Calculated properties

- ScIn2Al3S3Te6, free-standing 2D crystal: PBEsol (remark: doubtful: it includes the strain energy of another functional's geometry) ΔE_mix vs. isostructural 2D InAlSTe2 and 2D ScAlSTe2 11.61 meV/atom